First-principles data

SiO₂ (space group P6₂22) | DFT-LDA (remark: doubtful: it includes the strain energy of another functional's geometry) | formation energy -3.2 eV per atom; vs expt.: SiO2 (quartz, P3121): formation enthalpy = -217.5 kcal/mol (298 K)
IrAl₈ (space group I4/mmm) | GAM | formation energy -0.2 eV per atom
Y₃Co₇Pt₂ (space group R-3m) | SevenNet-0 (machine-learned potential) | formation energy -0.3 eV per atom
Ba₂PbWO₆ (space group C2/m) | r2SCAN meta-GGA | formation energy -2.6 eV per atom
Hg3Zn4S5Se2 (space group R3m) | r2SCAN meta-GGA | formation energy -0.6 eV per atom
Ta₄RuFe₃ (space group P4/mmm) | DFT (PBEsol) | formation energy -0.2 eV per atom
TiTe₃ (space group P2₁/m) | WC (remark: doubtful: it includes the strain energy of another functional's geometry) | formation energy -0.5 eV per atom
CsNa₂Bi (space group R-3m) | DFT (PBEsol) | formation energy -0.4 eV per atom
Hf6P3Se4S2 (space group C2/m) | rev-vdW-DF2 | formation energy -1.4 eV per atom
Mo5CrN6 (space group C2/m) | DFT (PBEsol) | formation energy -0.4 eV per atom
Ge₆S₂SeTe₃ (space group Pmmm) | PET-OMAD-S (machine-learned potential) | formation energy -0.1 eV per atom
In2Al2BP5 (space group Cm) | SCAN+rVV10 (remark: doubtful: it includes the strain energy of another functional's geometry) | formation energy -0.4 eV per atom